Computed values

rev-vdW-DF2 predicts that ZrPtSe4 [P21/m] has a calculated bandgap energy of 0.36 eV.
PBE+D4 predicts that perovskite CsCaF3 has a calculated bandgap energy of 6.92 eV.